Calculated properties

crystal, symmetry, system, experiment, functional, remark, result
Sr2TiMnO6 (strontium titanium manganese oxide), I4/m, "neutral O vacancy (site 1 of 2), 40-atom supercell, referenced to the pure elements", -, DFT (LDA), -, ΔEf 4.1 eV
HfPtSe2Te2, P3m1, -, -, r2SCAN+D3(BJ), -, density of states within about 0.4 eV of the Fermi energy 0.142 states/eV per atom
ordered Sc0.5Al0.5N (10-10) surface, R-3m, slab thickness = 3.5 Å, -, DFT (LDA), -, specific surface energy 2.5 J/m2
Ni3Bi4 intermetallic, C2/m, "(001) slab, slab thickness = 5.5 Å", -, DFT (LDA), doubtful: it includes the strain energy of another functional's geometry, specific surface energy 0.5 J/m2
rhombohedral graphite (carbon), R-3m, "sheet, 2-layer", -, rev-vdW-DF2, -, ⟨dNN⟩ 1.423 Å
Be4Zn6SeS3Te6, Pm, -, -, revPBE, -, harmonic mean of the directional hole effective masses 0.290 m₀
TiSnSeS3, -, sheet, -, PET-MAD-S 1.6 (machine-learned potential), -, ΔEf -0.9 eV per atom
Cu, Fm-3m, "(111) surface, 4.2 Å film", Cu (Fm-3m): mean surface energy = 1.67 J/m² (near melting point), MACE-MPA-0 (machine-learned potential), -, specific surface energy 1.2 J/m2